Computed values

r2SCAN+rVV10 predicts that MgAsS3 [C2/m] has a hole effective mass at 7 degrees from the direction perpendicular to the bc plane of 1.3 m_e, a hole effective mass along b of 1.5 m_e and a m* of holes at 7° from the c-axis of 2.8 m_e.

r²SCAN gives rhombohedral ordered Ga0.25Al1.75O3 [R-3] a mh* (ab plane) of 4.4 m_e and a hole effective mass along [001] of 4.0 m_e.

r2SCAN+rVV10 predicts that monoclinic Cs5USe5 [C2/m] has a hole effective mass along b of 1.0 m_e, a hole effective mass along [001] of 4.2 m_e and a hole effective mass perpendicular to the bc plane of 15 m_e.

r2SCAN+rVV10 gives monoclinic Rb3DyTm2Te6 [C2/m] a hole effective mass along the a axis of 0.37 m_e, a hole effective mass along b of 0.37 m_e and an effective mass of holes along c* of 2.6 m_e.

r²SCAN gives tetragonal Cs2BaCu2F7 [I4/mmm] a mh* (ab plane) of 9.1 m_e.

r2SCAN+rVV10 gives monoclinic GaAlS3 [C2/m] a hole effective mass along b of 2.4 m_e, an effective mass of holes at an angle of 10° to [10−1] of 4.3 m_e and an effective mass of holes at an angle of 22° to [101] of 14 m_e.

r²SCAN gives orthorhombic Ac3TaO7 [Cmcm] a hole effective mass along b of 1.1 m_e, a hole effective mass along the a axis of 3.8 m_e and a hole effective mass along [001] of 8.6 m_e.

r²SCAN predicts that triclinic InNpO4(OH)2 [P-1] has an effective mass of holes at an angle of 14° to [01−1] of 1.4 m_e, an effective mass of holes at 15° to the a-axis of 3.4 m_e and an effective mass of holes at an angle of 18° to [1−1−1] of 4.3 m_e.

r²SCAN predicts that CsK2MgF5 [Immm] has a hole effective mass along b of 5.8 m_e and a hole effective mass along the a axis of 8.1 m_e.

r2SCAN+rVV10 predicts that trigonal Cs3KAu6S5 [P31m] has a mh* (ab plane) of 3.1 m_e and a hole effective mass along [001] of 2.7 m_e.

r2SCAN+U predicts that Ba2ThMoO6 [I4/m] has a mh* (ab plane) of 8.3 m_e and a hole effective mass along [001] of 9.6 m_e.

r²SCAN predicts that trigonal Ru2OF5 [P3_121] has a mh* (ab plane) of 17 m_e and a hole effective mass along [001] of 4.9 m_e.

r2SCAN+rVV10 gives monoclinic C12H2F8N2 [P2_1/c] a hole effective mass along [001] of 14 m_e and a hole effective mass along b of 14 m_e.

r2SCAN+rVV10 predicts that orthorhombic ordered ZrI0.5Br2.5 [Amm2] has a hole effective mass along the a axis of 0.099 m_e and a hole effective mass along [001] of 14 m_e.

r2SCAN+rVV10 predicts that orthorhombic (NH4)2PO3F [Pna2_1] has a hole effective mass along b of 4.3 m_e and a hole effective mass along [001] of 11 m_e.

r²SCAN predicts that triclinic K2BaPu3O12 [P-1] has an effective mass of holes at an angle of 5° to [10−1] of 5.7 m_e.

r²SCAN predicts that monoclinic NaBaBO3 [C2/m] has an effective mass of holes at 12° to the a-axis of 3.3 m_e, a hole effective mass along b of 4.8 m_e and a hole effective mass at 12° from the normal to the ab plane of 24 m_e.

r²SCAN gives orthorhombic Ga2Al2As2O9 [Pbam] a hole effective mass along b of 2.5 m_e, a hole effective mass along the a axis of 6.1 m_e and a hole effective mass along [001] of 13 m_e.

r2SCAN+rVV10 predicts that triclinic C10H7BrClNO [P-1] has an effective mass of holes at 4° to the a-axis of 7.2 m_e, an effective mass of holes at an angle of 15° to [111] of 22 m_e and an effective mass of holes at an angle of 16° to [01−1] of 48 m_e.

r2SCAN+rVV10 predicts that triclinic C5H9NO6P2S [P-1] has an effective mass of holes at 2° to the a-axis of 2.9 m_e and a hole effective mass at 7° from the normal to the ab plane of 23 m_e.

r2SCAN+U gives monoclinic BaMn3(P2O7)2 [P2_1/c] a hole effective mass along [001] of 5.4 m_e and a hole effective mass along b of 9.2 m_e.

r2SCAN+rVV10 predicts that orthorhombic Ca2CdBiP [Cmc2_1] has a hole effective mass along the a axis of 0.15 m_e and a hole effective mass along [001] of 1.6 m_e.

r²SCAN predicts that MgCdS2 [P4/mmm] has a mh* (ab plane) of 0.78 m_e and a hole effective mass along [001] of 0.31 m_e.

r2SCAN+rVV10 predicts that monoclinic Cs2Tm2HfTe6 [C2/m] has a hole effective mass along the a axis of 0.30 m_e, a hole effective mass along b of 0.30 m_e and an effective mass of holes along c* of 11 m_e.